First-principles data

- K3NaZn2Sn2 (Pm): r2SCAN meta-GGA electron effective mass for density of states calculations 1.1 mₑ, effective conduction band density of states (300 K) 2.8e+19 per cm³, splitting between the lowest and second-lowest conduction bands 0.67 eV, hole effective mass 0.89 mₑ, valence band DOS mass 1.2 mₑ, effective DOS N_v (T = 300 K) 3.4e+19 per cm³
- HfZr2TiN (P4/mmm): r2SCAN meta-GGA bare conduction-electron plasma energy E_p 4.32 eV, minimum unscreened plasma energy over polarizations 3.78 eV, lowest bulk plasmon energy 8.75 eV, α_s (opaque sample) 42 %, luminous transmittance of a 10 nm thick film 23 %, hyperbolic bandwidth 0.00 eV
- Tl2RuCl6 (I4/mmm): r2SCAN+rVV10 shifted to the HSE06 gap refractive index at 589 nm (E ⊥ c) 2.46, n_c(589 nm) 2.69
- Sr2LaNi4Ga2 (C2/m): r2SCAN meta-GGA real part of the dielectric function at 633 nm -2.9, imaginary part of the dielectric function at 633 nm 14
- NaCl-type AmS: r2SCAN meta-GGA number of 6d electrons per americium atom in filled states 1.7, number of 5f electrons per americium atom in filled states 6.8, mean energy of the filled americium 5f states measured from the Fermi level -0.70 eV, number of 3p electrons per sulfur atom in filled states 4.4, mean energy of the filled sulfur 3p states measured from the Fermi level -4.30 eV
- Sr3Pt7Zn2 (R-3m): r2SCAN meta-GGA shear modulus 55.9 GPa, Young's modulus 147 GPa, Poisson's ratio (μ) 0.31, calculated density 12.8 g/cm³, bulk modulus −V(∂P/∂V) 132 GPa, universal anisotropy index A^U 0.18
- Ni3Mn2Ti(PO4)6 (P1): r2SCAN+U effective hole mass along a direction 4° from the a axis 16 mₑ
- Ca3GaSb3 (Cmce): r2SCAN+rVV10 E_form -0.98 eV/atom